Formula & System & Method & Remark & Result \\
\hline
a-InGaZnO$_4$ (cooling rate 270 K/ps) & Zn atom (bonded to 5 O at 1.92 to 2.24 Å), no defects, quench #3 & HSE06 on r2SCAN geometries & such values missed their lab check; a learned potential made the glass & ⁶⁷Zn quadrupole coupling constant (C_Q) -26.9 MHz \\
amorphous 5:1:6 indium-gallium-zinc oxide & Zn atom (bonded to 4 O; 3.13 Å from the defect) at interstitial H (charge +1; as a hydroxyl; nearest metals Zn at 2.3 Å, Zn at 2.5 Å, In at 2.5 Å, In at 2.7 Å and In at 2.9 Å) & r2SCAN & such values missed their lab check; a learned potential made the glass & ⁶⁷Zn quadrupole coupling constant (C_Q) -17.3 MHz; EFG tensor asymmetry 0.72 \\
amorphous 2:1:1 indium-gallium-zinc oxide & Zn atom (bonded to 4 O at 1.89 to 2.04 Å) (the lower in coupling of 2 such), no defects, quench #7 & HSE06 on r2SCAN geometries & such values missed their lab check; a learned potential made the glass & ⁶⁷Zn quadrupole coupling constant (C_Q) -25.1 MHz \\
amorphous 4:2:3 indium-gallium-zinc oxide & Zn atom (bonded to 4 O; 3.42 Å from the defect) at interstitial H (charge -1; as H on metal; nearest metals In at 1.8 Å, Zn at 2.3 Å, In at 2.8 Å, Zn at 3.0 Å and Zn at 3.1 Å) & LAK on r2SCAN geometries & such values missed their lab check; a learned potential made the glass; usually not the lowest form at this charge & ⁶⁷Zn quadrupole coupling constant (C_Q) 28.4 MHz \\
amorphous 1:1:2 indium-gallium-zinc oxide & Zn atom (bonded to 4 O; 3.71 Å from the defect) at an O vacancy holding one H (charge +1; as H on metal; the missing O was bonded to 1 Ga and 2 Zn; nearest metals Zn at 1.7 Å, Zn at 1.8 Å, Ga at 2.6 Å, Zn at 3.1 Å and Ga at 3.2 Å) & r2SCAN & such values missed their lab check; a learned potential made the glass & ⁶⁷Zn quadrupole coupling constant (C_Q) 28.6 MHz; EFG tensor asymmetry 0.39 \\
amorphous 3:1:2 indium-gallium-zinc oxide & Zn atom (neighbours O at 2.00, 2.01 and 2.02 Å; H at 1.66 Å; nearest metal Ga at 3.06 Å; 1.66 Å from the defect) at an O vacancy holding one H (charge +1; as H on metal; the missing O was bonded to 3 In and 1 Zn; nearest metals Zn at 1.8 Å, In at 2.1 Å, In at 2.5 Å, In at 2.6 Å and Zn at 3.6 Å) & LAK on r2SCAN geometries & such values missed their lab check; a learned potential made the glass & ⁶⁷Zn quadrupole coupling constant (C_Q) -7.5 MHz; EFG tensor asymmetry 0.48 \\
amorphous 1:1:4 indium-gallium-zinc oxide & Zn atom (bonded to 3 O; 3.84 Å from the defect) at an O vacancy (charge +2; the missing O was bonded to 1 In, 1 Ga and 1 Zn; nearest metals In at 2.3 Å, Zn at 2.5 Å, Ga at 2.7 Å, In at 3.4 Å and In at 3.5 Å) & HSE06 on r2SCAN geometries & such values missed their lab check; a learned potential made the glass & ⁶⁷Zn quadrupole coupling constant (C_Q) 53.3 MHz \\
amorphous In-Zn mixed oxide with a molar In-to-Zn ratio of 1:3 & Zn atom (neighbours O at 1.90, 1.93 and 2.11 Å; H at 1.55 Å; nearest metal Zn at 2.55 Å; 1.55 Å from the defect) at an O vacancy holding one H (charge -1; as H on metal; the missing O was bonded to 1 In and 3 Zn; nearest metals Zn at 1.5 Å, Zn at 2.0 Å, Zn at 2.1 Å, In at 2.1 Å and In at 3.5 Å) & HSE06 on r2SCAN geometries & such values missed their lab check; a learned potential made the glass; it may ionize in a larger cell; metals trap two of the electrons, and in HSE06 such forms are almost never as stable as charge +1; the sign means little, as η is near 1 & ⁶⁷Zn quadrupole coupling constant (C_Q) -29.5 MHz; EFG tensor asymmetry 0.85 \\
amorphous 2:1:3 indium-gallium-zinc oxide & Zn atom (bonded to 4 O; 3.64 Å from the defect) at interstitial H (charge -1; as H on metal; nearest metals Zn at 1.7 Å, In at 2.0 Å, Zn at 3.0 Å, In at 3.0 Å and Zn at 3.5 Å) & LAK on r2SCAN geometries & such values missed their lab check; a learned potential made the glass; usually not the lowest form at this charge & ⁶⁷Zn quadrupole coupling constant (C_Q) -27.9 MHz \\
amorphous 2:1:2 indium-gallium-zinc oxide & Zn atom (bonded to 4 O at 1.91 to 2.01 Å), no defects, quench #2 & r2SCAN with semicore states & such values missed their lab check; a learned potential made the glass & ⁶⁷Zn quadrupole coupling constant (C_Q) 22.7 MHz \\
amorphous In-Ga-Zn oxide (In:Ga:Zn = 1:3:6) & Zn atom (bonded to 4 O at 1.93 to 2.07 Å), defect-free, quenched sample 3 & HSE06 on r2SCAN geometries & such values missed their lab check; a learned potential made the glass & ⁶⁷Zn quadrupole coupling constant (C_Q) 16.9 MHz \\
amorphous 4:1:1 indium-gallium-zinc oxide & Zn atom (bonded to 4 O; 3.24 Å from the defect) at an O vacancy holding two H (charge +2; as one H on metal and a hydroxyl; the missing O was bonded to 2 In, 1 Ga and 1 Zn; nearest metals In at 1.6 Å, Ga at 2.4 Å, In at 2.5 Å, Zn at 2.8 Å and In at 3.7 Å) & HSE06 on r2SCAN geometries & such values missed their lab check; a learned potential made the glass & ⁶⁷Zn quadrupole coupling constant (C_Q) 33.9 MHz \\
amorphous In-Ga-Zn oxide (In:Ga:Zn = 1:3:2) & Zn atom (bonded to 4 O at 1.92 to 1.99 Å), defect-free, quenched sample 7 & HSE06 on r2SCAN geometries & such values missed their lab check; a learned potential made the glass & ⁶⁷Zn quadrupole coupling constant (C_Q) 9.8 MHz \\